Calculated properties

[r²SCAN with HSE06 band edges] GaP, Ni atom occupying a Ga lattice site (Ni_Ga) (remark: less sure for a partly filled d or f shell; a charge may not be stable; this method missed its lab check): transition level above valence band (-2/-3) = 2.24 eV, transition level below conduction band (-2/-3) = 0.02 eV
[rev-vdW-DF2] CH3C(CH2)(CH3)N on Si-terminated tetragonal MoSi2(112) (remark: the surface itself rearranges): shortest bond from adsorbate C to surface Si = 1.95 Å, shortest bond from adsorbate N to surface Si = 1.83 Å, shortest bond from adsorbate N to surface Mo = 2.23 Å, longest C-C bond length within the adsorbate = 1.55 Å, C-N bond length within the adsorbate = 1.54 Å
[r²SCAN ΔSCF] amorphous In-Ga-Zn oxide (In:Ga:Zn = 2:2:1), In atom (with a share of the trapped electrons; neighbours O at 2.14, 2.17 and 2.20 Å; nearest metal Ga at 2.71 Å; 5.78 Å from the defect) at interstitial H (charge -1; as a hydroxyl; nearest metals Zn at 2.5 Å, In at 2.7 Å, Zn at 2.7 Å, In at 3.0 Å and Ga at 3.1 Å) (remark: not checked against measurements; a learned potential made the glass; metals trap two of the electrons, and in HSE06 such forms are almost never as stable as charge +1; without the cell's charged background, about 0.2 eV higher per unit of positive charge): core-level In 3d binding-energy shift (relative to its element's mean in the defect-free film) = -0.16 eV
[vdW-DF2] CpH adsorbed on bare Mo(110), intact molecule, surface coverage 0.89 nm^-2 (remark: the same calculation in r2SCAN+rVV10 missed its lab check): adsorption energy (negative if bound) = -1.13 eV
[HSE06 ΔSCF on r²SCAN geometries] rutile TiO2, Y atom occupying a Ti lattice site (Y_Ti), charge -1, atom: O with 2 Ti at 1.89 to 1.90 Å and 1 Y at 2.19 Å, 2.2 Å from the defect (remark: such values missed their lab check): core-level O 1s binding-energy shift (relative to the perfect crystal) = -0.22 eV
[HSE06-D3//r²SCAN+rVV10] NH3/β-Si3N4(10-10) adsorption system, bare surface, intact molecule, surface coverage 0.76 nm^-2 (remark: not checked against measurements): adsorption energy (negative if bound) = -2.21 eV
[r²SCAN+rVV10] W(110) with 3.5 Br/nm² on the terrace, etch step *WBr3 + *Br → WBr4(g) (the W is an adatom, and takes Br from the terrace), in-plane supercell area: 1.13 nm2 (remark: the saddle covers only part of the step; the saddle may be that of another motion): Bader charge of the reacting Br atom at the transition state = -0.52 e
[a mean-field microkinetic model on RPBE//rev-vdW-DF2 (worse than guessing on published processes)] thermal ALD of WSi2 on Si-terminated tetragonal WSi2(112) using WOCl4, SiHCl3 and H2 in sequence, doses: 10 Pa for 2 s then 100 Pa for 10 s then 100 Pa for 10 s, with 5 s purges (remark: this model missed its lab check; some by-products' volatility is assumed; saturation is unsure, as dense layers rebuild the surface; no growth of WSi2; that may be false, as this functional puts deposition too far uphill; not yet steady): net Si growth per cycle (400 °C) = 0.00 atoms/nm², net W growth per cycle (400 °C) = 0.017 atoms/nm²
[scalar-relativistic ωB97M-V] Nb–I pair (neutral atoms, isolated), ΔE = E_pair − ΣE_atom, lowest electronic state identified (remark: not checked against measurements): interaction energy (0.8 Å apart) = 626.8 eV, interaction energy (0.9 Å apart) = 399.5 eV, interaction energy (1 Å apart) = 265.0 eV, interaction energy (1.1 Å apart) = 178.8 eV, interaction energy (1.2 Å apart) = 121.5 eV, interaction energy (1.3 Å apart) = 83.27 eV
[HSE06 ΔSCF on r²SCAN+rVV10 geometries] clean monoclinic HfO2(-111) surface, C atom (in C4F5; bonded to 2 F and C) of reacted hexafluorobutadiene (split into C4F5 (on Hf and O) and F (on Hf)), adsorbed at an areal density of 0.76/nm² (remark: its lab check passed, but had no case like this; other products may be lower; less sure, as electrons probably drifted into a level that the hole pulls down): core-level C 1s binding energy (from the vacuum level of the adsorbate-free surface, calibrated to one measured line) = 295.83 eV
[binary-encounter-Bethe (BEB) theory on Hartree-Fock orbitals with an ωB97M-V threshold] gaseous Sn(allyl), name: (allyl)tin (remark: not checked against measurements): total electron-impact ionization cross section at 8 eV = 0.610 Å², total electron-impact ionization cross section at 10 eV = 1.64 Å², total electron-impact ionization cross section at 12 eV = 2.96 Å², total electron-impact ionization cross section at 15 eV = 4.56 Å², total electron-impact ionization cross section at 20 eV = 7.13 Å², total electron-impact ionization cross section at 30 eV = 10.4 Å²
[r²SCAN+rVV10//rev-vdW-DF2] elementary step Rh(acac)2* + H* → Rh(acac)* + acacH* over Rh(111), Hacac: acetylacetone (enol), acac: acetylacetonate (remark: the same calculation in rev-vdW-DF2 missed its lab check; only an estimate, as no saddle converged; the slab's lower magnetic state isn't used): activation barrier from the separately adsorbed reactants = 1.96 eV
[RPBE] interstitial nitrogen at the coincidence-lattice interface between Si-terminated NiSi2(111) and Si-terminated 3C-SiC(111), area per solute 1.13 nm², supercell with 9:13 surface cells, rotation angle 13.9°, in-plane strains in SiC of 2.9% and 2.9% (remark: the same calculation in r2SCAN missed its lab check; an idealized interface, with no sites tried inside the SiC; the conductor would break within itself first): Rice-Wang change in the work of separation per solute atom (negative if embrittling) (solute on the NiSi2 fracture surface) = 0.80 eV
[HSE06-D3(BJ)//r²SCAN+rVV10] OH-terminated α-Al2O3(0001) with a bridging-OH coverage of 15.3 per nm², reaction O-SiMe3* + TiCl4 → O-TiCl3* + SiMe3Cl (inhibitor's displacement; following O-H* + SiMe3(NMe2) → O-SiMe3* + HNMe2; the grafted Si is bonded to one O of the surface), 1.37 nm² simulation cell (remark: not checked against measurements; other bonds change too): reaction energy (from the separated reactants to the separated products) = 0.32 eV, reaction energy (from the separated reactants to the adsorbed products, before desorption) = -0.46 eV, desorption energy of the gaseous product = 0.78 eV
[r²SCAN+rVV10] Cu2O(100) slab with 5.6 bridge-bonded OH per nm² (native Cu oxide model), inhibitor layer of butanal (bound by butanal → C4H8O*), 0.7 molecules per nm² in a 1.43 nm² surface cell (remark: sensitive to the site; this layer may not form): mean length of the C-O bonds to the surface = 1.53 Å, mean length of the O-Cu bonds to the surface = 1.82 Å, mean Bader charge of a molecule's largest adsorbed fragment = -0.13 e, change in the cell's dipole moment from the uninhibited surface (positive if its positive end points outward) = 0.08 e Å
[DFT-HSE06] 3C-SiC (space group F-43m), O on C's site, with the pure elements as reservoirs (remark: not checked against measurements): formation energy with Fermi level in mid gap = -2.05 eV, most stable charge with Fermi level in mid gap = 2 e, formation energy with Fermi level at valence band top (charge +2) = -4.28 eV, formation energy with Fermi level at valence band top (charge +1) = -2.43 eV, formation energy with Fermi level at valence band top (charge 0) = -0.25 eV
[rev-vdW-DF2 with spin-orbit coupling] 3-layer MoS2 slab with the stacking sequence AbA-BaB-AbA, anion positions in capital letters, lowest atomic plane first (remark: not checked against measurements): valence band maximum relative to the vacuum above (at Γ) = -5.616 eV, share of the valence band maximum on layer 1 from the bottom = 21 %, share of the valence band maximum on layer 2 from the bottom = 59 %, share of the valence band maximum on layer 3 from the bottom = 21 %, conduction band minimum relative to the vacuum above (at 0.53 of the way from Γ to K) = -4.557 eV, share of the conduction band minimum on layer 1 from the bottom = 23 %
[DFT (LDA)] anatase TiO2 with 2 Zn for Ti and 2 O vacancies in 8 formula units, lowest arrangement found, stress-free, space group P21, the ideal anatase cell's axes a ≤ b, single domain at 0 K and fixed strain (remark: the same calculation in r2SCAN+rVV10 missed its lab check; the anatase cell is probably only metastable; the anatase cell is partly reconstructed): mean static permittivity = 24.9, static permittivity along a = 16.1, static permittivity along b = 33.1, static permittivity along c = 25.3
[DFT-r2SCAN] interstitial hydrogen in amorphous tin zinc oxide (Sn:Zn = 1:2), charge state q = +1, hydroxyl with r(O–Zn) = 1.94, 2.04 Å, r(O–Sn) = 2.39 Å and r(H···O) = 1.64 Å to the next O (remark: a learned potential made the glass; this method's wavenumbers just missed their lab check): harmonic O-H stretch wavenumber = 3059 cm-1, O-H bond length = 0.995 Å, Bader charge of H = 0.61 e
[DFT-r2SCAN] quartz (SiO2) (space group P3221), Ge atom occupying a Si lattice site (Ge_Si), in the q = 0 charge state (remark: such values missed their lab check; the frozen core may make Si's shifts 10 to 20% too large): initial-state Si 2p binding-energy shift from the perfect crystal (mean over 4 atoms 3.1 Å from the defect's centre) = -0.01 eV, initial-state Si 2p binding-energy shift from the perfect crystal (one atom 4.9 Å from the defect's centre) = 0.04 eV
[DFT-r2SCAN] low-density a-InGaZnO4 (ρ = 5.53 g/cm³), Ga atom (bonded to 4 O; 2.61 Å from the defect) at interstitial H (charge -1; as a hydroxyl; nearest metals Zn at 2.4 Å, Ga at 2.4 Å, Ga at 2.5 Å, Ga at 2.6 Å and In at 2.7 Å) (remark: such values missed their lab check; a learned potential made the glass; metals trap two of the electrons, and in HSE06 such forms are almost never as stable as charge +1; includes a lasting rearrangement of the glass): quadrupole coupling C_Q of ⁷¹Ga = 16.8 MHz, field-gradient asymmetry η = 0.49
[r²SCAN + transition-state theory] interstitial H in amorphous In-Ga-Zn oxide (In:Ga:Zn = 10:1:1), 177-atom sample no. 7 (remark: a learned potential made the glass; the activation energy is too high, to judge by measurements): log10 of the defect's diffusivity in cm²/s (charge +1, at 100 °C) = -17.4, log10 of the defect's diffusivity in cm²/s (charge +1, at 200 °C) = -13.9, log10 of the defect's diffusivity in cm²/s (charge +1, at 300 °C) = -11.6, log10 of the defect's diffusivity in cm²/s (charge +1, at 400 °C) = -10.0
[scalar-relativistic MP2] Kr–Ru pair (neutral atoms, isolated), ΔE = E_pair − ΣE_atom, lowest electronic state identified (remark: not checked against measurements): interaction energy (1.6 Å apart) = 13.74 eV, interaction energy (1.8 Å apart) = 5.606 eV, interaction energy (2 Å apart) = 2.414 eV, interaction energy (2.4 Å apart) = 0.640 eV, interaction energy (2.6 Å apart) = 0.320 eV, interaction energy (2.8 Å apart) = 0.147 eV
[scalar-relativistic ωB97M-V] B–Ar pair (neutral atoms, isolated), lowest-lying state found, unrestricted orbitals (remark: unlike r2SCAN's): net number of unpaired spins (0.7 Å apart) = 1
[CCSD(T)//ωB97X-D3(BJ)] gas-phase electron-impact dissociative ionization MoH2Cl + e⁻ → MoHCl⁺ (rearranged) + H + 2e⁻ (remark: not checked against measurements): thermochemical threshold energy at 0 K = 10.54 eV
[HSE06 on r²SCAN+rVV10 geometries] (Al_Hf, V_O) defect pair at the 180° domain wall parallel to (100) in the polar orthorhombic Pca2₁ phase of HfO2, X2^- mode keeps its sign across the DW, polar layers unshifted, q = +1, pair at (0, 0, 0) and (0.25, -0.25, 0.25) in the nonpolar reference cell, O_3c site, 1 pair/51 Å² of DW (remark: not checked against measurements; the wall slides freely from some places; the fixed cell favours places midway through a step; uncorrected for its images' field, which can attract the wall): binding energy to the wall (positive if they attract) = 0.218 eV
[HSE06 on r²SCAN geometries] a-InGaZnO (In:Ga:Zn = 3:1:2), O atom (bonded to 1 In and 3 Zn; to 1 In and 4 Zn without the defect; 2.88 Å from the defect) at an O vacancy holding one H (charge +1; as H on metal; the missing O was bonded to 2 In, 1 Ga and 1 Zn; nearest metals In at 2.0 Å, In at 2.2 Å, Ga at 2.3 Å, Zn at 2.9 Å and Ga at 3.3 Å) (remark: such values missed their lab check; a learned potential made the glass): quadrupole coupling C_Q of ¹⁷O = 1.81 MHz
[scalar-relativistic PBE0] Ca–Au pair (neutral atoms, isolated), ΔE = E_pair − ΣE_atom, lowest electronic state identified (remark: not checked against measurements): interaction energy (2.2 Å apart) = -1.449 eV
[DFT-HSE06] near-interfacial V_O defect with one N atom added, a-SiO2 on a-InGaZnO4, within non-crystalline SiO2, 1.6 Å from interface no. 1 (remark: one site in one model; this method missed its lab check): transition level above valence band of amorphous InGaZnO4 (+1/0) = 0.97 eV, transition level above valence band of amorphous InGaZnO4 (0/-1) = 1.91 eV
[CCSD(T)//ωB97X-D3(BJ)] gas-phase dissociative electron attachment e⁻ + As(tBu)Cl2 → AsCl2⁻ + tBu (remark: not checked against measurements; a ground state's spin is unsure): thermochemical threshold energy at 0 K = 0.77 eV
[harmonic transition-state theory on optB88-vdW//rev-vdW-DF2] elementary step cyclo[C(CHCH2)CHCHCHCH]* → cyclo[C(CCH2)CHCHCHCH]* + H* on the Al/Ir-terminated IrAl(110) surface (remark: the same calculation in rev-vdW-DF2 missed its lab check on barriers): log10 of the forward rate constant in s⁻¹ (200 °C) = 2.4, log10 of the forward rate constant in s⁻¹ (300 °C) = 4.3, log10 of the forward rate constant in s⁻¹ (400 °C) = 5.6, log10 of the backward rate constant in s⁻¹ (300 °C, per site at unit coverages) = 6.9
[r²SCAN+rVV10//rev-vdW-DF2] NH3 adsorbed on Ru(0001) precovered with 2.9 tmm per nm², 1.02 nm² cell, tmm: trimethylenemethane (remark: the same calculation in rev-vdW-DF2 missed its lab check on clean surfaces): adsorption energy (negative if bound) = -0.44 eV, change in adsorption energy from the clean surface (positive if weaker) = 0.86 eV